monoclinic CrMoB<sub>8</sub> [C2/m] / PBEsol / mean distance d<sub>avg</sub> of the 12 nearest atoms from the Mo site 2.249 Å
monoclinic MoNbAl<sub>6</sub> [C2/m] / LDA / mean distance d<sub>avg</sub> of the 12 nearest atoms from the Mo site 2.758 Å